According to r2SCAN+rVV10, H2 adsorbed on a full inhibitor layer of acetylacetone (enol) (bound by Hacac + NH2* → C5H7O2* + NH3; 3.4 per nm²) on a-Si3N4 surface bearing 4.3 NH2 groups and 4.3 NH groups per nm² (supercell area of 1.16 nm²) (remark: one patch of a glass that a learned potential made; the slab has a lower form) has a shortest hydrogen–oxygen distance, from the molecule to the surface of 2.57 Å and a net Bader charge of the adsorbed molecule of 0.00 e.
At the r2SCAN+rVV10 level, H2 adsorbed on amorphous SiO2 at 4.1 OH per nm² with surface O-WF5* formed via O-H* + WF6 → O-WF5* + HF (supercell area of 1.45 nm²) (remark: one patch of a glass that a learned potential made; the reference surface relaxed to a lower form; the slab has a lower form) shows a shortest hydrogen–oxygen distance, from the molecule to the surface of 2.60 Å and a net Bader charge of the adsorbed molecule of 0.00 e.